Relaxed structures from a DFT study of O on C's site at the C core of the 90° Shockley partial in SiC (F-43m)

They can include metastable forms and reference structures, such as a clean host or a free molecule. Learned potentials proposed many of the starting structures, and made any amorphous part.

The defect in the dipole's cell (C287OSi288), relaxed in r2SCAN:
576
Lattice="15.0888 -15.1411 0.0158 16.9147 15.1411 -0.0209 0 0 12.3218" pbc="T T T"
C 15.723 -12.927 0.015
Si 17.468 -12.283 0.014
C 12.067 -10.421 0.012
C 17.4 -10.395 0.009
Si 13.846 -9.777 0.01
C 13.825 -7.884 0.007
Si 15.61 -7.253 0.006
C 15.644 -5.364 0.006
C 20.931 -5.376 0.007
Si 22.704 -4.783 0.024
Si 6.598 -4.694 0.01
Si 17.432 -4.732 0.004
C 22.763 -2.896 0.025
C 27.87 -2.94 0.021
C 6.526 -2.803 0.005
C 12.19 -2.829 0
C 17.534 -2.844 0.002
Si 2.88 -2.193 0.012
Si 14.028 -2.201 0.003
C 2.625 -0.307 0.034
C 14.283 -0.317 0.004
Si 0.824 0.321 0.008
Si 6.053 0.363 0.017
C 27.384 2.138 0.042
C 16.252 2.21 0.001
Si 18.045 2.845 -0.001
Si 29.113 2.825 0.018
Si 12.815 2.897 0.001
C 18.137 4.736 0
C 23.514 4.732 0.005
C 12.861 4.763 0.006
Si 25.335 5.306 -0.004
Si 14.623 5.375 0.003
Si 19.932 5.363 0.002
C 9.34 7.243 -0.002
C 14.634 7.252 0.007
C 19.957 7.261 0
Si 11.105 7.849 0.021
Si 16.398 7.886 0
Si 21.744 7.904 0.006
C 16.366 9.772 -0.003
C 21.725 9.801 -0.004
Si 12.838 10.339 0.012
Si 18.129 10.41 -0.007
C 18.037 12.298 -0.013
Si 14.493 12.893 -0.011
Si 10.909 0.499 0.139
C 11.087 9.711 0.051
Si 24.539 -2.344 0.181
C 25.096 -0.523 0.612
Si 8.81 0.505 1.167
C 26.62 -0.511 1.327
C 9.409 -2.736 1.448
C 20.033 -10.364 1.531
Si 11.131 -9.811 1.548
Si 16.512 -9.769 1.549
C 11.128 -7.893 1.544
C 16.494 -7.882 1.546
C 21.777 -7.878 1.539
Si 12.928 -7.257 1.547
Si 18.264 -7.247 1.545
C 12.965 -5.356 1.547
C 18.294 -5.366 1.544
C 7.548 -5.302 1.544
Si 9.365 -4.666 1.506
Si 14.77 -4.731 1.547
Si 20.069 -4.748 1.546
C 20.152 -2.864 1.539
C 14.875 -2.838 1.549
Si 11.335 -2.155 1.527
Si 16.692 -2.204 1.541
C 22.169 -0.375 1.478
C 16.924 -0.318 1.528
Si 18.744 0.315 1.502
Si 30.2 0.307 1.525
C 24.343 2.128 1.52
C 3.267 2.231 1.536
C 13.634 2.217 1.543
C 18.921 2.204 1.535
C 8.445 2.319 1.466
Si 26.264 2.721 1.52
Si 15.408 2.849 1.544
Si 20.747 2.811 1.539
Si 4.986 2.907 1.518
Si 10.195 2.947 1.525
C 15.486 4.735 1.543
C 20.828 4.716 1.539
C 26.241 4.658 1.528
C 10.216 4.796 1.539
Si 6.698 5.405 1.508
Si 11.985 5.379 1.546
Si 17.264 5.37 1.541
C 17.285 7.26 1.541
C 22.655 7.262 1.545
Si 13.748 7.867 1.55
Si 19.065 7.895 1.539
C 19.04 9.79 1.536
Si 15.468 10.39 1.54
Si 20.819 10.437 1.536
C 15.383 12.275 1.532
Si 17.12 12.928 1.528
C 16.906 14.819 1.526
C 13.091 -12.941 1.568
Si 14.839 -12.295 1.562
C 14.746 -10.406 1.55
Si 23.547 -7.291 1.552
Si 7.539 -7.238 1.553
C 23.545 -5.442 1.561
Si 25.297 -4.844 1.631
C 3.827 -2.809 1.557
Si 21.928 -2.265 1.552
Si 26.982 -2.346 1.563
Si 5.613 -2.143 1.568
C 5.342 -0.255 1.614
C 11.75 -0.303 1.59
Si 3.488 0.345 1.566
Si 13.492 0.326 1.56
Si 22.637 5.339 1.559
C 11.988 7.242 1.559
C 13.72 9.741 1.555
C 25.276 -3.003 1.725
Si 23.919 0.252 1.82
C 9.088 -0.279 2.892
Si 8.6 -2.107 3.021
C 29.287 -0.339 3.016
Si 21.341 0.275 3.013
Si 27.407 0.26 2.972
Si 7.578 2.95 3.015
C 7.579 4.805 3.043
C 15.73 -12.926 3.098
Si 17.475 -12.284 3.097
C 12.049 -10.427 3.087
C 17.4 -10.4 3.089
Si 13.835 -9.785 3.087
Si 19.153 -9.757 3.082
C 8.439 -7.889 3.091
C 13.823 -7.89 3.086
C 19.134 -7.884 3.084
Si 15.608 -7.256 3.085
Si 20.897 -7.269 3.081
Si 10.234 -7.236 3.082
C 15.646 -5.366 3.085
C 20.906 -5.41 3.086
C 10.255 -5.307 3.07
Si 22.672 -4.838 3.094
Si 12.079 -4.707 3.087
Si 17.432 -4.733 3.084
Si 6.651 -4.64 3.091
C 22.681 -3.011 3.09
C 27.858 -2.91 3.112
C 12.162 -2.808 3.097
C 17.536 -2.846 3.081
C 6.648 -2.671 3.091
Si 2.872 -2.194 3.09
Si 14.021 -2.193 3.092
Si 19.327 -2.219 3.077
C 2.632 -0.304 3.09
C 14.289 -0.31 3.113
C 19.545 -0.331 3.054
Si 0.835 0.324 3.076
Si 10.859 0.345 3.091
Si 16.095 0.323 3.089
C 11.006 2.236 3.06
C 16.266 2.211 3.081
C 21.643 2.162 3.082
C 27.229 2.159 3.058
C 5.824 2.354 3.069
Si 18.063 2.843 3.077
Si 23.518 2.763 3.122
Si 29.031 2.814 3.061
Si 12.779 2.853 3.077
C 12.84 4.734 3.084
C 18.147 4.738 3.078
C 23.538 4.684 3.11
Si 25.348 5.322 3.078
Si 9.341 5.402 3.075
Si 14.611 5.361 3.082
Si 19.944 5.363 3.079
C 14.627 7.241 3.087
C 9.338 7.256 3.085
C 19.97 7.269 3.077
Si 11.107 7.847 3.106
Si 16.393 7.882 3.081
Si 21.765 7.91 3.081
C 11.094 9.699 3.136
C 16.362 9.769 3.079
C 21.76 9.833 3.074
Si 12.832 10.353 3.1
Si 18.125 10.408 3.074
C 18.032 12.297 3.067
Si 14.473 12.913 3.061
Si 6.017 0.504 3.216
Si 24.362 -2.337 3.269
C 23.852 -0.498 3.719
Si 8.106 0.511 4.251
C 22.31 -0.49 4.402
C 13.035 -12.941 4.626
Si 14.811 -12.302 4.63
C 14.735 -10.411 4.629
C 20.032 -10.36 4.631
Si 11.146 -9.785 4.629
Si 16.506 -9.773 4.628
C 11.138 -7.877 4.622
C 16.489 -7.886 4.627
C 21.779 -7.875 4.622
Si 12.934 -7.251 4.625
Si 18.26 -7.252 4.624
Si 23.547 -7.277 4.64
Si 7.54 -7.236 4.633
C 12.971 -5.355 4.622
C 18.289 -5.372 4.625
C 23.546 -5.421 4.648
C 7.548 -5.304 4.631
Si 20.063 -4.76 4.624
Si 9.363 -4.667 4.622
Si 14.775 -4.731 4.624
C 20.139 -2.886 4.622
C 3.81 -2.827 4.622
C 14.885 -2.842 4.625
C 9.401 -2.738 4.619
Si 21.911 -2.317 4.613
Si 26.965 -2.272 4.638
Si 16.698 -2.204 4.622
Si 5.578 -2.145 4.628
C 26.737 -0.38 4.558
C 16.936 -0.318 4.622
Si 3.427 0.338 4.647
Si 13.427 0.338 4.648
Si 18.741 0.318 4.603
Si 30.158 0.307 4.575
C 3.263 2.231 4.624
C 13.621 2.22 4.62
C 18.937 2.208 4.614
C 8.435 2.322 4.55
Si 15.404 2.846 4.616
Si 20.768 2.824 4.615
Si 26.331 2.805 4.64
Si 4.984 2.913 4.621
Si 10.189 2.902 4.598
C 15.483 4.733 4.62
C 20.83 4.724 4.62
C 26.274 4.71 4.619
C 10.212 4.769 4.61
Si 22.64 5.339 4.638
Si 6.7 5.405 4.595
Si 11.979 5.37 4.627
Si 17.263 5.368 4.616
C 11.986 7.235 4.641
C 17.284 7.257 4.618
C 22.659 7.26 4.623
Si 13.747 7.864 4.628
Si 19.063 7.891 4.616
C 13.72 9.738 4.631
C 19.036 9.784 4.611
Si 15.465 10.395 4.617
Si 20.814 10.428 4.61
C 15.376 12.285 4.606
Si 17.116 12.932 4.603
C 16.896 14.825 4.587
Si 25.302 -4.818 4.689
C 25.278 -2.962 4.749
Si 11.292 -2.157 4.651
C 5.169 -0.282 4.682
C 11.568 -0.272 4.695
C 24.545 2.149 4.74
Si 24.988 0.27 4.959
C 7.827 -0.284 5.96
Si 8.32 -2.139 6.093
C 19.635 -0.333 6.106
C 29.367 -0.341 6.13
Si 21.518 0.27 6.057
Si 27.57 0.264 6.09
C 21.674 2.167 6.141
C 5.877 2.258 6.145
Si 18.054 2.846 6.145
Si 7.588 2.937 6.103
C 7.579 4.794 6.129
Si 9.343 5.39 6.149
C 18.037 12.3 6.145
Si 14.477 12.905 6.146
C 15.72 -12.926 6.167
Si 17.466 -12.283 6.171
C 12.052 -10.419 6.173
C 17.398 -10.395 6.168
Si 13.837 -9.781 6.171
Si 19.151 -9.739 6.163
C 8.439 -7.885 6.177
C 13.823 -7.885 6.168
C 19.139 -7.865 6.164
Si 15.609 -7.254 6.167
Si 10.239 -7.245 6.164
Si 20.908 -7.248 6.163
C 15.646 -5.363 6.167
C 20.93 -5.374 6.169
C 10.27 -5.332 6.151
Si 22.702 -4.775 6.187
Si 6.6 -4.695 6.17
Si 12.089 -4.718 6.162
Si 17.434 -4.732 6.165
C 22.755 -2.886 6.191
C 27.852 -2.92 6.171
C 6.527 -2.804 6.166
C 12.193 -2.826 6.161
C 17.54 -2.843 6.163
Si 2.879 -2.192 6.17
Si 14.031 -2.199 6.163
Si 19.34 -2.215 6.156
C 2.623 -0.306 6.192
C 14.287 -0.316 6.164
Si 0.821 0.322 6.164
Si 16.084 0.323 6.151
Si 6.055 0.363 6.177
C 16.257 2.211 6.153
C 27.255 2.156 6.18
C 11.063 2.346 6.153
Si 29.041 2.826 6.16
Si 12.813 2.897 6.16
C 18.139 4.737 6.154
C 23.538 4.692 6.186
C 12.861 4.763 6.166
Si 25.346 5.328 6.165
Si 14.623 5.376 6.162
Si 19.935 5.363 6.155
C 9.339 7.246 6.16
C 14.635 7.252 6.165
C 19.958 7.26 6.155
Si 11.104 7.854 6.182
Si 16.398 7.888 6.158
Si 21.747 7.9 6.156
C 11.083 9.718 6.211
C 16.366 9.774 6.156
C 21.727 9.799 6.15
Si 12.832 10.352 6.168
Si 18.129 10.411 6.151
Si 24.525 -2.304 6.344
Si 10.908 0.5 6.3
Si 23.529 2.77 6.26
C 25.058 -0.472 6.798
Si 8.811 0.506 7.328
C 26.605 -0.496 7.49
C 9.409 -2.735 7.61
C 8.445 2.32 7.628
C 13.079 -12.941 7.697
Si 14.832 -12.295 7.706
C 14.744 -10.406 7.709
C 20.033 -10.363 7.691
Si 11.129 -9.81 7.715
Si 16.511 -9.769 7.708
C 11.128 -7.892 7.709
C 16.494 -7.883 7.707
C 21.777 -7.876 7.7
Si 12.928 -7.257 7.709
Si 23.547 -7.287 7.713
Si 7.538 -7.234 7.718
Si 18.264 -7.246 7.706
C 12.965 -5.356 7.709
C 18.295 -5.365 7.706
C 23.544 -5.436 7.724
C 7.549 -5.299 7.708
Si 9.366 -4.665 7.669
Si 14.771 -4.731 7.708
Si 20.07 -4.745 7.709
C 20.154 -2.86 7.705
C 3.827 -2.808 7.714
C 14.876 -2.838 7.709
Si 21.93 -2.255 7.723
Si 26.975 -2.336 7.72
Si 11.335 -2.155 7.688
Si 16.693 -2.204 7.701
Si 5.613 -2.142 7.728
C 22.18 -0.363 7.668
C 11.75 -0.303 7.75
C 16.926 -0.318 7.687
Si 3.488 0.346 7.724
Si 13.492 0.326 7.719
Si 18.749 0.316 7.658
Si 30.195 0.307 7.669
C 3.267 2.231 7.693
C 13.634 2.217 7.7
C 18.917 2.205 7.675
Si 15.408 2.848 7.697
Si 20.739 2.816 7.673
Si 4.987 2.907 7.677
Si 10.195 2.947 7.686
C 15.486 4.735 7.7
C 20.823 4.723 7.69
C 26.239 4.661 7.706
C 10.216 4.796 7.7
Si 6.698 5.407 7.669
Si 11.985 5.38 7.705
Si 17.264 5.37 7.696
Si 22.628 5.362 7.706
C 11.988 7.242 7.717
C 17.286 7.26 7.698
C 22.651 7.277 7.695
Si 13.748 7.867 7.706
Si 19.065 7.896 7.695
C 13.72 9.741 7.707
C 19.04 9.791 7.693
Si 15.468 10.391 7.696
Si 20.819 10.438 7.691
C 15.382 12.276 7.683
Si 17.119 12.929 7.683
C 16.902 14.819 7.678
Si 25.295 -4.833 7.79
C 5.342 -0.255 7.774
Si 26.258 2.727 7.75
C 25.269 -2.988 7.883
C 24.339 2.147 7.939
Si 23.925 0.271 8.08
C 9.088 -0.278 9.053
Si 27.454 0.234 9.124
C 15.73 -12.927 9.248
C 12.059 -10.432 9.248
C 17.401 -10.399 9.248
Si 13.841 -9.784 9.249
Si 19.154 -9.756 9.242
C 13.824 -7.89 9.247
C 19.135 -7.882 9.244
Si 15.609 -7.256 9.247
Si 20.899 -7.266 9.243
Si 10.229 -7.242 9.245
C 15.645 -5.367 9.246
C 20.909 -5.406 9.248
C 10.254 -5.31 9.232
Si 12.077 -4.71 9.248
Si 17.432 -4.733 9.245
C 17.533 -2.846 9.243
Si 2.872 -2.195 9.248
Si 19.323 -2.218 9.241
Si 8.6 -2.106 9.182
C 2.633 -0.305 9.247
C 19.533 -0.331 9.221
C 29.314 -0.349 9.171
Si 0.836 0.323 9.23
Si 16.09 0.322 9.245
Si 21.32 0.284 9.184
C 27.324 2.136 9.209
C 11.008 2.236 9.221
C 16.259 2.21 9.235
C 21.533 2.174 9.233
C 5.823 2.354 9.229
Si 18.05 2.844 9.224
Si 29.085 2.81 9.21
Si 7.577 2.95 9.176
Si 12.78 2.852 9.236
C 12.841 4.733 9.244
C 18.142 4.738 9.234
C 7.579 4.805 9.204
Si 25.328 5.307 9.244
Si 9.341 5.401 9.235
Si 14.612 5.36 9.241
Si 19.938 5.367 9.233
C 14.627 7.241 9.245
C 9.338 7.255 9.244
C 19.967 7.273 9.235
Si 16.394 7.881 9.239
Si 21.759 7.924 9.235
C 16.363 9.768 9.236
C 21.757 9.842 9.231
Si 18.126 10.407 9.233
C 18.032 12.296 9.224
Si 14.484 12.904 9.216
Si 17.475 -12.284 9.253
C 8.436 -7.897 9.26
Si 22.675 -4.832 9.258
Si 6.65 -4.635 9.252
C 22.687 -3 9.26
C 27.87 -2.925 9.257
C 12.161 -2.81 9.257
C 6.647 -2.668 9.252
Si 14.019 -2.194 9.251
C 14.286 -0.311 9.272
Si 10.859 0.345 9.252
C 23.496 4.764 9.261
Si 11.108 7.845 9.263
C 11.096 9.697 9.291
Si 12.837 10.343 9.252
Si 24.371 -2.336 9.44
Si 6.016 0.504 9.376
Si 23.316 2.877 9.455
C 23.864 -0.473 9.943
Si 8.106 0.511 10.411
C 22.304 -0.473 10.58
C 26.836 -0.457 10.718
Si 30.182 0.301 10.735
C 8.435 2.322 10.711
C 16.909 14.821 10.746
C 13.073 -12.945 10.786
Si 14.832 -12.302 10.79
C 14.744 -10.41 10.79
C 20.032 -10.36 10.792
Si 11.146 -9.812 10.79
Si 16.511 -9.772 10.789
C 11.129 -7.898 10.783
C 16.492 -7.885 10.787
C 21.779 -7.876 10.783
Si 12.931 -7.26 10.786
Si 18.262 -7.25 10.785
Si 23.548 -7.28 10.799
Si 7.536 -7.232 10.794
C 12.966 -5.362 10.783
C 18.29 -5.371 10.786
C 23.549 -5.425 10.808
C 7.547 -5.301 10.792
Si 20.064 -4.759 10.786
Si 25.308 -4.831 10.846
Si 9.362 -4.667 10.783
Si 14.772 -4.734 10.785
C 20.139 -2.883 10.785
C 3.809 -2.827 10.784
C 14.879 -2.845 10.785
C 9.401 -2.738 10.78
Si 21.911 -2.309 10.779
Si 27.006 -2.321 10.798
Si 11.291 -2.158 10.812
Si 16.691 -2.206 10.783
Si 5.578 -2.144 10.789
C 5.167 -0.281 10.843
C 16.922 -0.32 10.782
Si 3.425 0.337 10.808
Si 13.427 0.337 10.809
Si 18.718 0.317 10.764
C 3.26 2.231 10.784
C 13.622 2.219 10.782
C 18.886 2.208 10.775
Si 26.55 2.718 10.808
Si 15.405 2.845 10.777
Si 20.686 2.826 10.772
Si 4.982 2.912 10.782
Si 10.19 2.901 10.759
C 26.253 4.618 10.781
C 15.483 4.732 10.781
C 20.814 4.732 10.781
C 10.212 4.768 10.77
Si 6.7 5.404 10.755
Si 11.98 5.368 10.787
Si 17.263 5.366 10.778
Si 22.616 5.395 10.792
C 11.986 7.234 10.8
C 17.284 7.256 10.779
C 22.644 7.295 10.785
Si 13.748 7.861 10.788
Si 19.063 7.891 10.778
C 13.722 9.733 10.79
C 19.036 9.783 10.773
Si 15.468 10.39 10.777
Si 20.813 10.428 10.773
C 15.383 12.278 10.765
Si 17.122 12.929 10.764
C 25.299 -2.979 10.905
C 11.568 -0.272 10.856
O 25.193 1.775 10.963
Si 25.144 0.12 11.137
C 7.827 -0.284 12.121
Si 21.477 0.269 12.212
Si 23.346 2.835 12.169
Si 19.151 -9.739 12.325
C 8.437 -7.898 12.329
C 19.139 -7.865 12.325
Si 10.234 -7.252 12.323
Si 20.908 -7.25 12.324
C 10.268 -5.337 12.31
Si 12.086 -4.721 12.323
Si 19.331 -2.217 12.315
Si 8.32 -2.139 12.254
C 29.407 -0.356 12.298
C 19.611 -0.335 12.265
Si 27.633 0.234 12.267
Si 16.079 0.322 12.315
C 21.564 2.161 12.299
C 5.875 2.258 12.306
C 11.064 2.345 12.315
Si 7.587 2.936 12.263
C 7.578 4.792 12.29
Si 9.343 5.388 12.309
